crystal	method	shortest interfacial contact distance [Å]	interface dipole Δ [eV]
MoSi2 (101) deposited on LaYO3 (001)	r2SCAN+rVV10	1.71	3.34
NdCd (110) deposited on tetragonal PbTiO3 (100)	r2SCAN+rVV10	2.37	-0.04
Mn2Au (001) deposited on BaMg2As2 (0001)	r2SCAN+rVV10	2.62	1.52
Fm-3m Ag(111) on Cmc21 K2Se3(110)	r2SCAN+rVV10	2.65	1.01
Y2BiO2 (103) deposited on CaCd2As2 (0001)	r2SCAN+rVV10	2.35	-0.28
Mo (110) deposited on InGaSb2 (100) [zincblende (110)]	r2SCAN+rVV10	2.55	0.47
hexagonal NbN (10-10) deposited on Ag2SiS3 (001)	r2SCAN+rVV10	2.29	-0.08
Nb2Se3 (10-1) deposited on Bi12SiO20 (100)	r2SCAN+rVV10	2.09	0.85
Ir2P (111) deposited on SrTe (100)	r2SCAN+rVV10	2.70	1.70
AlB2-type YSi2 (10-10) deposited on BaB2Se6 (001)	r2SCAN+rVV10	2.90	0.19
RuAl (100) deposited on Ba2SnO4 (001)	r2SCAN+rVV10	2.19	3.09
TaB2 (10-12) deposited on In4Sn3O12 (01-1)	r2SCAN+rVV10	1.99	-0.68
Fe4N (110) deposited on CdTe (110)	r2SCAN+rVV10	2.58	-0.33
MgPd (111) deposited on K2Te (111)	r2SCAN+rVV10	2.67	2.91
TaN (10-10) (P-6m2) deposited on Mg2SiO4 (100)	r2SCAN+rVV10	2.03	1.24
P6/mmm YSi2(10-10) on P21/m HfSe3(001)	r2SCAN+rVV10	2.90	-0.61
Sc5Ge3 (10-10) deposited on ilmenite-type CaSnO3 (01-12)	r2SCAN+rVV10	1.96	0.50
PrMg (110) deposited on rhombohedral LaAlO3 (10-14)	r2SCAN+rVV10	2.09	0.35
Fm-3m YH2(111) on Cmcm BaPdS2(110)	r2SCAN+rVV10	2.65	-0.01
hexagonal NbN (10-12) deposited on LaP (100)	r2SCAN+rVV10	2.67	0.55
Im-3m W(110) on P4/nmm LaOF(101)	r2SCAN+rVV10	1.92	1.54
Pd4Se (100) deposited on RbLuSe2 (10-14)	r2SCAN+rVV10	2.46	1.37
Ti2O3 (11-20) deposited on KLuS2 (10-11)	r2SCAN+rVV10	2.08	1.25
TmMg (110) deposited on AgCuS (110)	r2SCAN+rVV10	2.56	-0.84